Q: What does r2SCAN+rVV10 give for a full inhibitor layer of acetone (bound by acetone → C3H5O* + ½ H2) on clean Ru(0001) surface (1.57 nm² supercell, coverage of 4.4 molecules/nm²)?
A: The mean interatomic distance of the C-Ru bonds to the surface is 2.29 Å, the mean interatomic distance of the O-Ru bonds to the surface is 2.17 Å, the mean fragment charge (Bader) for the largest adsorbed piece of a molecule is -0.56 e and the change in surface dipole moment per simulation cell from the uninhibited surface (positive when its positive end faces outward) is 1.66 e Å.